With harmonic transition-state theory on rev-vdW-DF2, we obtain for the elementary step CHCHNH* → CHCHN* + H* at the Co/Si-terminated (110) surface of CoSi2 (remark: this method missed its lab check on barriers) a lg(k_fwd/s⁻¹) at 200 °C of -0.1, a lg(k_fwd/s⁻¹) at 300 °C of 2.2, a lg(k_fwd/s⁻¹) at 400 °C of 3.9 and a log10 of the reverse rate constant in s⁻¹ at 300 °C, per site at unit coverages of 3.1.
With B3LYP-D4/C-PCM, we obtain for the first intermediate in the aqueous cleavage of the Si-N bond of SiF3-NHBH2 (a cluster model of SiBN) by HF (3 further explicit waters, etchant at 1 mol/L, associative path; at this point: adduct) a r(Si–N_leaving) of 1.743 Å.